First-principles data

Compound & Space group & System & Theory & Remark & Result \\
\hline
hcp Os(0001) surface & - & 13.0 Å thick & DFT (r2SCAN) & - & density of states within about 0.2 eV of the Fermi energy 0.646 states/eV per atom \\
TaAsP(010) surface & C2/m & 8.3 Å thick & DFT-PBEsol & - & density of states within about 0.2 eV of the Fermi energy 0.393 states/eV per atom \\
Ag2CuSn & P21/m & (010) surface, 9.1 Å film & DFT-PBEsol & - & density of states within about 0.2 eV of the Fermi energy 0.269 states/eV per atom \\
NaCl-type HfC(001) surface & - & 14.0 Å thick & PBE+SOC & - & density of states within about 0.2 eV of the Fermi energy 0.146 states/eV per atom \\
VPt$_{3}$Se$_{8}$ & P-3m1 & sheet, 2-layer-thick film & DFT (LDA) & - & density of states within about 0.2 eV of the Fermi energy 0.343 states/eV per atom; spin polarisation of the electronic states near the Fermi level 71.12 %; maximum local spin moment 1.566 μ_B \\
NiTe2 & - & (10-10) film, about 10 Å thick, with P for the outermost Te & DFT-PBE & - & density of states within about 0.2 eV of the Fermi energy 0.497 states/eV per atom \\
rock-salt LuS & Fm-3m & (001) surface, 15.9 Å film & DFT-PBEsol & - & density of states within about 0.2 eV of the Fermi energy 0.343 states/eV per atom \\
WMo$_{2}$Si$_{6}$ & - & (001) film, t$_{film}$ ≈ 10 Å, surface ∥ parent {100}_tet & DFT-PBE & - & density of states within about 0.2 eV of the Fermi energy 0.500 states/eV per atom \\
Ba$_{2}$AlSb(010) surface & Amm2 & 10.5 Å thick & PBE+D3 & - & density of states within about 0.2 eV of the Fermi energy 0.927 states/eV per atom \\
LaCo$_{2}$Ge$_{2}$ & I4/mmm & - & DFT-PBEsol & - & density of states within about 0.2 eV of the Fermi energy 0.887 states/eV per atom \\
full-Heusler MnFe$_{2}$Si(110) surface & - & 7.7 Å thick & DFT (LDA) & - & density of states within about 0.2 eV of the Fermi energy 0.963 states/eV per atom; spin polarisation of the electronic states near the Fermi level 38.45 %; maximum local spin moment 2.251 μ_B \\
MoNi$_{3}$(100) surface & Pmmn & 4.2 Å thick & DFT-PBE & - & density of states within about 0.2 eV of the Fermi energy 0.893 states/eV per atom \\
ThRu$_{2}$Ge$_{2}$(100) surface & I4/mmm & 4.2 Å thick & DFT (r2SCAN) & - & density of states within about 0.2 eV of the Fermi energy 0.741 states/eV per atom \\
Ti$_{2}$NO(11-20) surface & R-3m & 7.5 Å thick & DFT-PBEsol & - & density of states within about 0.2 eV of the Fermi energy 0.700 states/eV per atom \\
ordered WSi$_{1.5}$Ge$_{0.5}$(010) surface & Amm2 & 9.1 Å thick & DFT (r2SCAN) & doubtful & density of states within about 0.2 eV of the Fermi energy 0.431 states/eV per atom \\
TiAl$_{4}$ & - & (001) film, ≈10-Å-thick layer, film plane {310} in the underlying cubic frame, outermost Al exchanged for Ga & PBE+rVV10L & - & density of states within about 0.2 eV of the Fermi energy 0.647 states/eV per atom \\
delta′-NbN(10-10) surface & - & 7.5 Å thick & WC & - & density of states within about 0.2 eV of the Fermi energy 0.472 states/eV per atom \\
AgAu(101) surface & P4/mmm & 9.4 Å thick & DFT (r2SCAN) & - & density of states within about 0.2 eV of the Fermi energy 0.286 states/eV per atom \\
SnCu & - & (10-10) film, thickness ≈ 7 Å & optB88-vdW & - & density of states within about 0.2 eV of the Fermi energy 0.758 states/eV per atom \\
Au & I4/mmm & (100) surface, 11.9 Å film & DFT-PBE & - & density of states within about 0.2 eV of the Fermi energy 0.308 states/eV per atom \\
rock-salt YAs & Fm-3m & (001) surface, 5.7 Å film & DFT-PBEsol & - & density of states within about 0.2 eV of the Fermi energy 0.047 states/eV per atom \\
Pt & - & (001) film, thickness ≈ 10 Å & DFT-PBE & - & density of states within about 0.2 eV of the Fermi energy 1.875 states/eV per atom \\
AuCu$_{2}$Sn(010) surface & Cmcm & 9.6 Å thick & DFT-PBE & doubtful & density of states within about 0.2 eV of the Fermi energy 0.372 states/eV per atom \\
CaF2-type CoSi$_{2}$(111) surface & - & 12.3 Å thick & DFT-PBE & - & density of states within about 0.2 eV of the Fermi energy 0.521 states/eV per atom \\